Task: estimate the r2SCAN meta-GGA result for H_i in amorphous InGaZnO4 (charge -1, with H bonded to Ga at 1.75 Å, In at 2.00 Å, and 2.41 Å from the nearest O) (remark: a learned potential made the glass; this method's wavenumbers just missed their lab check).
Answer: highest H vibrational frequency in the harmonic approximation 1302 cm-1 and Bader atomic charge of H -0.47 e

Q: What does r2SCAN meta-GGA give for single hydrogen atom at an oxygen vacancy site in amorphous In-Ga-Zn oxide, cation ratio In:Ga:Zn = 1:3:2 (charge -1, with H bonded to Ga at 1.83 Å, In at 1.88 Å, and 2.47 Å from the nearest O) (remark: a learned potential made the glass; this method's wavenumbers just missed their lab check)?
A: The highest H vibrational frequency in the harmonic approximation is 1324 cm-1 and the Bader atomic charge of H is -0.48 e.

Q: What does r2SCAN meta-GGA give for single hydrogen atom at an oxygen vacancy site in amorphous In-Ga-Zn oxide, cation ratio In:Ga:Zn = 3:1:2 (charge +1, with H bonded to Zn at 1.85 Å, Zn at 1.88 Å, In at 2.04 Å, and 2.93 Å from the nearest O) (remark: a learned potential made the glass; this method's wavenumbers just missed their lab check)?
A: The highest H vibrational frequency in the harmonic approximation is 1083 cm-1 and the Bader atomic charge of H is -0.48 e.

Task: estimate the r2SCAN meta-GGA result for an H-occupied O vacancy in amorphous In-Ga oxide with In:Ga = 1:2 (charge +1, with H bonded to Ga at 1.54 Å, Ga at 2.11 Å, and 2.37 Å from the nearest O) (remark: a learned potential made the glass; this method's wavenumbers just missed their lab check).
Answer: highest H vibrational frequency in the harmonic approximation 2006 cm-1 and Bader atomic charge of H -0.43 e

Q: What does r2SCAN meta-GGA give for interstitial H in amorphous Sn-Zn oxide (Sn:Zn = 1:2) (charge -1, with H bonded to Zn at 1.61 Å, Zn at 1.97 Å, and 2.71 Å from the nearest O) (remark: a learned potential made the glass; this method's wavenumbers just missed their lab check)?
A: The highest H vibrational frequency in the harmonic approximation is 1570 cm-1 and the Bader atomic charge of H is -0.43 e.

Q: What does r2SCAN meta-GGA give for an H-occupied O vacancy in amorphous Ga-Zn oxide with Ga:Zn = 1:1 (charge +1, with H bonded to Ga at 1.60 Å, Zn at 1.84 Å, and 2.80 Å from the nearest O) (remark: a learned potential made the glass; this method's wavenumbers just missed their lab check)?
A: The highest H vibrational frequency in the harmonic approximation is 1785 cm-1 and the Bader atomic charge of H is -0.43 e.

Q: What does r2SCAN meta-GGA give for H interstitial in 2:3:1 (In:Ga:Zn) amorphous In-Ga-Zn oxide (charge -1, with H bonded to Ga at 1.54 Å, and 2.21 Å from the nearest O) (remark: a learned potential made the glass; this method's wavenumbers just missed their lab check)?
A: The highest H vibrational frequency in the harmonic approximation is 2012 cm-1 and the Bader atomic charge of H is -0.40 e.

Task: estimate the r2SCAN meta-GGA result for an H-occupied O vacancy in amorphous Ga-Zn oxide with Ga:Zn = 1:5 (charge +1, with H bonded to Zn at 1.67 Å, Zn at 1.68 Å, and 2.89 Å from the nearest O) (remark: a learned potential made the glass; this method's wavenumbers just missed their lab check).
Answer: highest H vibrational frequency in the harmonic approximation 1574 cm-1 and Bader atomic charge of H -0.43 e

Q: What does r2SCAN meta-GGA give for interstitial H in amorphous In-Ga-Zn oxide (In:Ga:Zn = 1:3:6) (charge -1, with H bonded to Zn at 1.65 Å, Zn at 1.70 Å, and 2.32 Å from the nearest O) (remark: a learned potential made the glass; this method's wavenumbers just missed their lab check)?
A: The highest H vibrational frequency in the harmonic approximation is 1446 cm-1 and the Bader atomic charge of H is -0.40 e.

Task: estimate the r2SCAN meta-GGA result for an O vacancy holding one H in amorphous In-Ga-Zn oxide (In:Ga:Zn = 5:1:6) (charge +1, with H bonded to Zn at 1.74 Å, In at 2.00 Å, and 2.73 Å from the nearest O) (remark: a learned potential made the glass; this method's wavenumbers just missed their lab check).
Answer: highest H vibrational frequency in the harmonic approximation 1173 cm-1 and Bader atomic charge of H -0.47 e

Q: What does r2SCAN meta-GGA give for an O vacancy holding one H in amorphous In-Ga oxide (In:Ga = 1:1) (charge +1, with H bonded to Ga at 1.61 Å, In at 2.26 Å, and 2.65 Å from the nearest O) (remark: a learned potential made the glass; this method's wavenumbers just missed their lab check)?
A: The highest H vibrational frequency in the harmonic approximation is 1712 cm-1 and the Bader atomic charge of H is -0.47 e.

Task: estimate the r2SCAN meta-GGA result for an H-occupied O vacancy in amorphous Ga-Zn oxide with Ga:Zn = 5:1 (charge -1, with H bonded to Ga at 1.63 Å, Ga at 1.81 Å, and 2.31 Å from the nearest O) (remark: a learned potential made the glass; this method's wavenumbers just missed their lab check).
Answer: highest H vibrational frequency in the harmonic approximation 1634 cm-1 and Bader atomic charge of H -0.45 e

Task: estimate the r2SCAN meta-GGA result for H_i in amorphous In2O3 (charge -1, with H bonded to In at 1.81 Å, In at 2.01 Å, and 2.62 Å from the nearest O) (remark: a learned potential made the glass; this method's wavenumbers just missed their lab check).
Answer: highest H vibrational frequency in the harmonic approximation 1571 cm-1 and Bader atomic charge of H -0.43 e

Task: estimate the r2SCAN meta-GGA result for single hydrogen atom at an oxygen vacancy site in amorphous In-Ga-Zn oxide, cation ratio In:Ga:Zn = 3:1:1 (charge -1, with H bonded to In at 1.86 Å, Ga at 2.04 Å, In at 2.11 Å, and 2.35 Å from the nearest O) (remark: a learned potential made the glass; this method's wavenumbers just missed their lab check).
Answer: highest H vibrational frequency in the harmonic approximation 1408 cm-1 and Bader atomic charge of H -0.48 e

Q: What does r2SCAN meta-GGA give for interstitial H in amorphous In-Zn oxide (In:Zn = 5:1) (charge -1, with H bonded to In at 1.87 Å, In at 1.99 Å, and 2.69 Å from the nearest O) (remark: a learned potential made the glass; this method's wavenumbers just missed their lab check)?
A: The highest H vibrational frequency in the harmonic approximation is 1359 cm-1 and the Bader atomic charge of H is -0.45 e.

Task: estimate the r2SCAN meta-GGA result for interstitial H in amorphous In-Ga-Zn oxide (In:Ga:Zn = 4:2:3) (charge -1, with H bonded to Zn at 1.70 Å, In at 1.88 Å, and 2.34 Å from the nearest O) (remark: a learned potential made the glass; this method's wavenumbers just missed their lab check).
Answer: highest H vibrational frequency in the harmonic approximation 1347 cm-1 and Bader atomic charge of H -0.42 e

Task: estimate the r2SCAN meta-GGA result for a-Ga-Zn-O (Ga:Zn = 2:1) containing an H_i defect (charge -1, with H bonded to Ga at 1.58 Å, Zn at 1.90 Å, and 2.49 Å from the nearest O) (remark: a learned potential made the glass; this method's wavenumbers just missed their lab check).
Answer: highest H vibrational frequency in the harmonic approximation 1812 cm-1 and Bader atomic charge of H -0.42 e

Task: estimate the r2SCAN meta-GGA result for an O vacancy holding one H in amorphous In-Ga-Zn oxide (In:Ga:Zn = 5:1:3) (charge +1, with H bonded to In at 1.84 Å, In at 1.98 Å, and 2.58 Å from the nearest O) (remark: a learned potential made the glass; this method's wavenumbers just missed their lab check).
Answer: highest H vibrational frequency in the harmonic approximation 1546 cm-1 and Bader atomic charge of H -0.44 e

Q: What does r2SCAN meta-GGA give for H interstitial in 2:1:2 (In:Ga:Zn) amorphous In-Ga-Zn oxide (charge -1, with H bonded to In at 1.90 Å, In at 2.01 Å, and 2.45 Å from the nearest O) (remark: a learned potential made the glass; this method's wavenumbers just missed their lab check)?
A: The highest H vibrational frequency in the harmonic approximation is 1250 cm-1 and the Bader atomic charge of H is -0.44 e.

Task: estimate the r2SCAN meta-GGA result for H interstitial in 1:2:1 (In:Ga:Zn) amorphous In-Ga-Zn oxide (charge -1, with H bonded to In at 1.70 Å, and 2.17 Å from the nearest O) (remark: a learned potential made the glass; this method's wavenumbers just missed their lab check).
Answer: highest H vibrational frequency in the harmonic approximation 1872 cm-1 and Bader atomic charge of H -0.31 e

Task: estimate the r2SCAN meta-GGA result for a-In-Ga-O (In:Ga = 2:1) containing an H_i defect (charge -1, with H bonded to In at 1.84 Å, In at 1.98 Å, and 2.40 Å from the nearest O) (remark: a learned potential made the glass; this method's wavenumbers just missed their lab check).
Answer: highest H vibrational frequency in the harmonic approximation 1440 cm-1 and Bader atomic charge of H -0.43 e

Q: What does r2SCAN meta-GGA give for an H-occupied O vacancy in amorphous In-Ga oxide with In:Ga = 1:5 (charge -1, with H bonded to Ga at 1.53 Å, and 2.56 Å from the nearest O) (remark: a learned potential made the glass; this method's wavenumbers just missed their lab check)?
A: The highest H vibrational frequency in the harmonic approximation is 2049 cm-1 and the Bader atomic charge of H is -0.39 e.

Task: estimate the r2SCAN meta-GGA result for an O vacancy holding one H in amorphous In-Zn oxide (In:Zn = 1:1) (charge -1, with H bonded to Zn at 1.66 Å, Zn at 1.81 Å, and 2.36 Å from the nearest O) (remark: a learned potential made the glass; this method's wavenumbers just missed their lab check).
Answer: highest H vibrational frequency in the harmonic approximation 1508 cm-1 and Bader atomic charge of H -0.43 e

Task: estimate the r2SCAN meta-GGA result for interstitial H in amorphous In-Ga-Zn oxide (In:Ga:Zn = 10:1:1) (charge -1, with H bonded to In at 1.80 Å, and 2.53 Å from the nearest O) (remark: a learned potential made the glass; this method's wavenumbers just missed their lab check).
Answer: highest H vibrational frequency in the harmonic approximation 1478 cm-1 and Bader atomic charge of H -0.41 e

Q: What does r2SCAN meta-GGA give for H interstitial in 1:1:4 (In:Ga:Zn) amorphous In-Ga-Zn oxide (charge -1, with H bonded to Zn at 1.60 Å, Zn at 1.73 Å, and 2.62 Å from the nearest O) (remark: a learned potential made the glass; this method's wavenumbers just missed their lab check)?
A: The highest H vibrational frequency in the harmonic approximation is 1660 cm-1 and the Bader atomic charge of H is -0.41 e.

Q: What does r2SCAN meta-GGA give for a-In-Zn-O (In:Zn = 2:1) containing an H_i defect (charge -1, with H bonded to Zn at 1.81 Å, In at 1.85 Å, and 2.52 Å from the nearest O) (remark: a learned potential made the glass; this method's wavenumbers just missed their lab check)?
A: The highest H vibrational frequency in the harmonic approximation is 1484 cm-1 and the Bader atomic charge of H is -0.45 e.

Q: What does r2SCAN meta-GGA give for interstitial H in amorphous In-Ga-Zn oxide (In:Ga:Zn = 2:1:3) (charge -1, with H bonded to In at 1.84 Å, Ga at 1.89 Å, and 2.50 Å from the nearest O) (remark: a learned potential made the glass; this method's wavenumbers just missed their lab check)?
A: The highest H vibrational frequency in the harmonic approximation is 1457 cm-1 and the Bader atomic charge of H is -0.45 e.

Task: estimate the r2SCAN meta-GGA result for single hydrogen atom at an oxygen vacancy site in amorphous In-Ga-Zn oxide, cation ratio In:Ga:Zn = 1:1:2 (charge -1, with H bonded to Zn at 1.58 Å, Ga at 1.72 Å, and 2.54 Å from the nearest O) (remark: a learned potential made the glass; this method's wavenumbers just missed their lab check).
Answer: highest H vibrational frequency in the harmonic approximation 1867 cm-1 and Bader atomic charge of H -0.45 e

Task: estimate the r2SCAN meta-GGA result for interstitial H in amorphous In-Zn oxide (In:Zn = 1:5) (charge -1, with H bonded to Zn at 1.62 Å, In at 2.07 Å, and 2.56 Å from the nearest O) (remark: a learned potential made the glass; this method's wavenumbers just missed their lab check).
Answer: highest H vibrational frequency in the harmonic approximation 1509 cm-1 and Bader atomic charge of H -0.42 e

Task: estimate the r2SCAN meta-GGA result for H interstitial in 3:2:1 (In:Ga:Zn) amorphous In-Ga-Zn oxide (charge -1, with H bonded to Zn at 1.81 Å, In at 1.88 Å, and 2.38 Å from the nearest O) (remark: a learned potential made the glass; this method's wavenumbers just missed their lab check).
Answer: highest H vibrational frequency in the harmonic approximation 1410 cm-1 and Bader atomic charge of H -0.42 e

Q: What does r2SCAN meta-GGA give for an O vacancy holding one H in amorphous Ga-Zn oxide (Ga:Zn = 1:2) (charge +1, with H bonded to Ga at 1.67 Å, Zn at 1.97 Å, and 2.65 Å from the nearest O) (remark: a learned potential made the glass; this method's wavenumbers just missed their lab check)?
A: The highest H vibrational frequency in the harmonic approximation is 1420 cm-1 and the Bader atomic charge of H is -0.47 e.

Task: estimate the r2SCAN meta-GGA result for interstitial H in amorphous Ga2O3 (charge -1, with H bonded to Ga at 1.52 Å, and 2.41 Å from the nearest O) (remark: a learned potential made the glass; this method's wavenumbers just missed their lab check).
Answer: highest H vibrational frequency in the harmonic approximation 2103 cm-1 and Bader atomic charge of H -0.35 e